{"formula": "NaGaAs", "sg": "C2/m", "xc": "DFT (PBEsol)", "volume [Å³/atom]": 23.2}